Computed values

Compound & Case & Theory & Remark & Initial-state O 1s core-level binding energy shift relative to the O average in the defect-free film [eV] & O 1s BE shift (initial state only, same atom, defective minus pristine) [eV] \\
\hline
low-density a-InGaZnO$_{4}$ model with ρ = 5.24 g·cm⁻³ & O atom (bonded to 2 In and 1 Zn; 2.88 Å from the defect) at interstitial H (charge -1; as a hydroxyl; nearest metals Zn at 2.7 Å, In at 2.7 Å, Ga at 3.0 Å, Ga at 3.1 Å and In at 3.2 Å) & r²SCAN & not checked against measurements; a learned potential made the glass; metals trap two of the electrons, and in HSE06 such forms are almost never as stable as charge +1; includes a lasting rearrangement of the glass; without the cell's charged background, about 0.2 eV higher per unit of positive charge; with the core hole its sign may differ & -0.49 & 0.10 \\